Simulation summary

1. AlNi in Pm$\bar{3}$m, [001] step on the (110) surface, (210) vicinal, 6.1 Å terraces, step height 1 layer, no reconstruction, 2nd-lowest-energy edge termination (PBEsol, midpoint μ), min. CN = 8 at Ni, Al deficit 0.5 atoms/period vs bulk + terraces, reported site: Ni with CN = 11 (r$_{cut}$ = 2.98 Å): DFT-PBEsol outward displacement from the bulk position normal to the vicinal surface -0.01 angstrom, average relative bond-length change Δd/d$_{bulk}$ -0.5 %, centre of gravity of the occupied d states referenced to the Fermi energy -1.93 eV